First-principles data

Formula  Space group  System  Method  Atomic volume [Å³/atom]
LuLaO3  R-3c, no. 167  -  PBEsol  15
Cd2ZnSe3  I-4m2  +1% biaxial strain in the (001) plane  PBE  28
InGa2Al2N5  R3m  -1.6% biaxial strain in the (11-20) plane  PBEsol  12
GeSnO4  P21/c  -0.8% biaxial strain in the (001) plane  rigid-ion Morse (force field)  11